3R-MoSSe [R3m], +2% biaxial strain in the (0001) plane
functional: GFN1-xTB (tight binding)
remark: doubtful: it relaxed to a cell whose proportions differ from the given one's by over 8%
hole effective mass mh* harmonically averaged over directions: 1.150 mₑ
E(ε) − E(0): 7.770 meV per atom
mean in-plane stress σ∥ (positive = tensile): 3.219 GPa

Al5W [P6_322]
functional: r2SCAN
formation energy from the elements: -0.19 eV per atom

MnFe2Ni9 [Cmmm], -0.8% biaxial strain in the (001) plane
functional: LDA
average DOS within approximately ±0.4 eV of the Fermi level: 0.970 states/eV per atom
spin polarization near EF: -22.49 %
maximum site-projected spin moment: 2.976 Bohr magnetons

Ti3Pt3Ge2Si [P3m1], -1% biaxial strain in the (0001) plane
functional: PET-OMat-S (machine-learned potential)
average volume per atom: 17.4 Å^3/atom